Computed values

Y-doped polar orthorhombic HfO2 (Pca2₁) with Y on 12.5% of cation sites and charge-compensating vacancies on 3.12% of O sites ((111) film at 0% biaxial strain, one quasi-random Hf28Y4O62 cell, uniform polarization reversal with oxygen crossing the cation planes, through Pbcm) was studied in LDA (remark: the same calculation in r2SCAN+rVV10 missed its lab check; real films switch at far lower fields), where its Ec,int from the path's maximum slope, forward direction equals 25.1 MV/cm and its ideal coercive field from the steepest point of the switching energy profile, backward equals 29.5 MV/cm. Within r²SCAN, polar orthorhombic (Pca21) HfO2 with Sc on 6.25% of the cation sites and Mo on 3.12% of the cation sites (stress-free, one quasi-random Hf29Sc2MoO64 cell, uniform polarization reversal with oxygen crossing the cation planes, through Pbcm) (remark: the same calculation in r2SCAN+rVV10 missed its lab check; real films switch at far lower fields) is found to have an Ec,int from the path's maximum slope, forward direction of 18.4 MV/cm and an ideal coercive field from the steepest point of the switching energy profile, backward of 18.3 MV/cm.